DFT results

r2SCAN meta-GGA predicts that an O atom (bonded to 2 Ga and 1 Zn; 3.00 Å from the defect) at interstitial H (charge -1; as H on metal; nearest metals Ga at 1.7 Å, Zn at 1.7 Å, Zn at 2.8 Å, Ga at 3.1 Å and Zn at 3.2 Å) in amorphous-phase InGaZnO4 (remark: such values missed their lab check; a learned potential made the glass; usually not the lowest form at this charge; the sign means little, as η is near 1) has a ¹⁷O quadrupole coupling C_Q (eQV_zz/h) of -2.74 MHz and an electric-field-gradient (EFG) asymmetry η of 0.93.